First-principles data

- Ir(111), with a quarter layer of O in fcc hollows (2×2), surface Ir atom (bonded to 9 Ir, and to Cl of the adsorbate; 1.2 Å below the adsorbate-free surface's top heavy atom) beside intact adsorbed MoOCl4, coverage 0.98 per nm²: r²SCAN+rVV10 (remark: at best metastable, as a reacted form is lower) shortest bond length Ir-Ir 2.68 Å, longest bond length Ir-Ir 2.76 Å, bond length Ir-Cl (to the adsorbate) 2.43 Å